{"compound": "Ga_Al centre near the interface of Al2O3-capped GaN(0001)", "system": "interface 2 between GaN (N face, (000-1)) and amorphous Al2O3, 4.9 Å into the Al2O3, 5 O nearest neighbours", "method": "r²SCAN", "remark": "one site in one model; one charge is only metastable; includes a wider rearrangement of the stack; not converged with the cell's size; the same calculation in HSE06 missed its lab check", "0/-2 trap level above the GaN valence band edge [eV]": 3.63}
{"compound": "an N dangling bond (backed by two Si) with added F near the interface of Si3N4 on the polar faces of GaN", "system": "1.8 Å into the amorphous Si3N4 from interface 2, the N face, (000-1), of GaN against Si3N4", "method": "TASK", "remark": "one site in one model; one charge is only metastable; the glass itself may hold the carrier; a lower structure may be missing; the passivant doesn't stay bonded at the defect; the defect moves or rebonds away from this site; a nearby site is lower; a lower state of another sort isn't counted; the same calculation in HSE06 missed its lab check", "0/-1 trap level above the GaN valence band edge [eV]": -0.34}
{"compound": "H interstitial defect near the Al2SiO5–GaN(0001) interface", "system": "interface 2: amorphous Al2SiO5 on the (000-1) N-terminated face of GaN, site 3.3 Å into the Al2SiO5, bonded to 1 O at q = +1, to 2 Al at q = -1", "method": "TASK", "remark": "one site in one model; one charge is only metastable; the same calculation in HSE06 missed its lab check", "+1/0 trap level above the GaN valence band edge [eV]": 4.43}
{"compound": "Al vacancy near the pseudomorphic Al0.25Ga0.75N/GaN(0001) interface", "system": "in Al0.25Ga0.75N, 1.0 Å from interface 2 (GaN (000-1), N face, against Al0.25Ga0.75N), 4 N neighbours", "method": "TASK", "remark": "one site in one model; a metastable level in HSE06; a broken-symmetry spin state; the same calculation in HSE06 missed its lab check", "+1/0 trap level above the GaN valence band edge [eV]": 0.02}